At the DFT-HSE06 level, SrSnTeO6 [P312] shows a formation energy from the elements of -1.8 eV atom⁻¹.
At the LAK level, TaZrCrRu [P4mm] (remark: doubtful: it includes the strain energy of another functional's geometry) shows a formation energy from the elements of -0.2 eV atom⁻¹.
At the DFT-HSE06 level, Mg2In [P-62m] (remark: doubtful: it includes the strain energy of another functional's geometry) shows a formation energy from the elements of -0.1 eV atom⁻¹.
At the DFT-r2SCAN level, Ti2PtPdIn2 [P-6m2] shows a formation energy from the elements of -0.6 eV atom⁻¹.